Calculated properties

[HSE06 on r²SCAN geometries] amorphous In-Ga oxide (In:Ga = 1:2), Ga atom (bonded to 4 O and 1 H; to 4 O without the defect; 1.94 Å from the defect) at interstitial H (charge -1; as H on metal; nearest metals In at 1.8 Å, Ga at 1.9 Å, Ga at 3.2 Å, In at 3.3 Å and Ga at 3.7 Å) (remark: such values missed their lab check; a learned potential made the glass; usually not the lowest form at this charge): nuclear quadrupole coupling constant C_Q of ⁷¹Ga = 12.7 MHz
[r²SCAN] amorphous InGaZnO4, Ga atom (bonded to 6 O; 3.91 Å from the defect) at an O vacancy holding one H (charge +1; as H on metal; the missing O was bonded to 3 In and 1 Ga; nearest metals In at 1.9 Å, In at 2.1 Å, Ga at 2.4 Å, In at 2.4 Å and Ga at 3.3 Å) (remark: such values missed their lab check; a learned potential made the glass; includes a lasting rearrangement of the glass): nuclear quadrupole coupling constant C_Q of ⁷¹Ga = 20.5 MHz, EFG asymmetry parameter η = 0.45
[LAK on r²SCAN geometries] amorphous In-Ga-Zn oxide (In:Ga:Zn = 3:2:1), Ga atom (bonded to 4 O; 2.98 Å from the defect) at interstitial H (charge -1; as a hydroxyl; nearest metals Zn at 2.5 Å, Ga at 2.5 Å, In at 2.7 Å, In at 2.8 Å and Ga at 3.0 Å) (remark: such values missed their lab check; a learned potential made the glass; metals trap two of the electrons, and in HSE06 such forms are almost never as stable as charge +1): nuclear quadrupole coupling constant C_Q of ⁷¹Ga = -14.5 MHz
[HSE06 on r²SCAN geometries] amorphous In-Ga-Zn-O (In:Ga:Zn = 3:1:1), Ga atom (bonded to 4 O; 3.45 Å from the defect) at an O vacancy (charge +2; the missing O was bonded to 2 In and 2 Zn; nearest metals Zn at 2.2 Å, In at 2.4 Å, In at 2.5 Å, Zn at 2.7 Å and Ga at 3.4 Å) (remark: such values missed their lab check; a learned potential made the glass; the sign means little, as η is near 1): nuclear quadrupole coupling constant C_Q of ⁷¹Ga = 23.5 MHz
[LAK on r²SCAN geometries] amorphous In-Ga-Zn oxide (In:Ga:Zn = 1:4:1), Ga atom (bonded to 4 O; 2.42 Å from the defect) (the higher in coupling of 2 such) at interstitial H (charge -1; as a hydroxyl; nearest metals Ga at 2.4 Å, Ga at 2.4 Å, Ga at 2.4 Å, Ga at 2.5 Å and Ga at 2.8 Å) (remark: such values missed their lab check; a learned potential made the glass; it may ionize in a larger cell; metals trap two of the electrons, and in HSE06 such forms are almost never as stable as charge +1): nuclear quadrupole coupling constant C_Q of ⁷¹Ga = 6.2 MHz
[r²SCAN] amorphous In-Ga-Zn-O (In:Ga:Zn = 2:2:1), Ga atom (bonded to 5 O; 3.28 Å from the defect) at interstitial H (charge -1; as H on metal; nearest metals In at 1.9 Å, In at 1.9 Å, Zn at 3.0 Å, Ga at 3.3 Å and In at 3.4 Å) (remark: such values missed their lab check; a learned potential made the glass; usually not the lowest form at this charge; the sign means little, as η is near 1): nuclear quadrupole coupling constant C_Q of ⁷¹Ga = -18.5 MHz, EFG asymmetry parameter η = 0.92
[LAK on r²SCAN geometries] amorphous In-Ga-Zn-O (In:Ga:Zn = 2:1:3), Ga atom (bonded to 4 O; to 5 O without the defect; 2.28 Å from the defect) at an O vacancy holding one H (charge +1; as H on metal; the missing O was bonded to 1 In, 2 Ga and 1 Zn; nearest metals Ga at 1.8 Å, Zn at 2.0 Å, Ga at 2.3 Å, In at 2.6 Å and In at 3.3 Å) (remark: such values missed their lab check; a learned potential made the glass): nuclear quadrupole coupling constant C_Q of ⁷¹Ga = -27.4 MHz
[r²SCAN] non-crystalline In-Ga oxide of metal composition In:Ga = 1:5, Ga atom (bonded to 4 O; 3.40 Å from the defect) at interstitial H (charge +1; as a hydroxyl; nearest metals Ga at 2.4 Å, Ga at 2.5 Å, In at 2.5 Å, Ga at 2.8 Å and Ga at 2.9 Å) (remark: such values missed their lab check; a learned potential made the glass): nuclear quadrupole coupling constant C_Q of ⁷¹Ga = 21.6 MHz, EFG asymmetry parameter η = 0.14
[r²SCAN] amorphous Ga2O3, Ga atom (neighbours O at 1.89, 1.96, 2.04 and 2.07 Å; H at 1.52 Å; nearest metal Ga at 2.86 Å; 1.52 Å from the defect) at interstitial H (charge -1; as H on metal; nearest metals Ga at 1.5 Å, Ga at 2.9 Å, Ga at 2.9 Å, Ga at 3.0 Å and Ga at 3.3 Å) (remark: such values missed their lab check; a learned potential made the glass; usually not the lowest form at this charge): nuclear quadrupole coupling constant C_Q of ⁷¹Ga = -45.6 MHz, EFG asymmetry parameter η = 0.43
[r²SCAN] amorphous In-Ga-Zn oxide (In:Ga:Zn = 1:1:4), Ga atom (bonded to 4 O; 3.51 Å from the defect) at an O vacancy (charge 0; the missing O was bonded to 4 Zn; nearest metals Zn at 1.7 Å, Zn at 1.8 Å, Zn at 2.0 Å, Zn at 2.1 Å and Zn at 2.8 Å) (remark: such values missed their lab check; a learned potential made the glass): nuclear quadrupole coupling constant C_Q of ⁷¹Ga = 17.0 MHz, EFG asymmetry parameter η = 0.70
[r²SCAN] amorphous In-Ga-Zn-O (In:Ga:Zn = 2:1:1), Ga atom (bonded to 5 O at 1.88 to 2.19 Å), defect-free quenched configuration #5 (remark: such values missed their lab check; a learned potential made the glass): nuclear quadrupole coupling constant C_Q of ⁷¹Ga = 10.5 MHz, EFG asymmetry parameter η = 0.48
[LAK on r²SCAN geometries] non-crystalline Ga-Zn oxide of metal composition Ga:Zn = 1:1, Ga atom (bonded to 4 O; 3.78 Å from the defect) at an O vacancy holding one H (charge +1; as H on metal; the missing O was bonded to 1 Ga and 3 Zn; nearest metals Zn at 1.7 Å, Zn at 1.8 Å, Zn at 2.6 Å, Ga at 3.2 Å and Ga at 3.2 Å) (remark: such values missed their lab check; a learned potential made the glass; includes a lasting rearrangement of the glass; the sign means little, as η is near 1): nuclear quadrupole coupling constant C_Q of ⁷¹Ga = 27.7 MHz